Computed values

formula, symmetry, case, theory, result
MgSc2Zn, Fm-3m, -, r²SCAN, D(E) averaged from about 0.4 eV below to about 0.4 eV above EF 0.836 states/eV per atom
hexagonal Zr2TiAl3, P6_3/mmc, -, HSE03, D(E) averaged from about 0.4 eV below to about 0.4 eV above EF 0.727 states/eV per atom
rhombohedral GaAl3As3Bi, R3m, -, GGA-PBEsol, arithmetic mean of the Voigt and Reuss shear moduli 34.09 GPa; polycrystalline Young's modulus (Hill) 86.45 GPa; single-crystal elastic constant C11 113.8 GPa; single-crystal elastic constant C12 39.46 GPa; single-crystal elastic constant C13 33.38 GPa; single-crystal elastic constant C33 119.4 GPa
CsCaMnCl6, C2, "(100) surface, 3.5 Å film", GGA-PBEsol, ionization energy 6.92 eV